## A15 vanadium-gallium (space group #223), +5.4% shear deformation between [110] and [001]
PET-MAD-S 1.6 (machine-learned potential) results
lowest q = 0 optical phonon frequency ν_opt (minus sign if imaginary): 103.6 cm⁻¹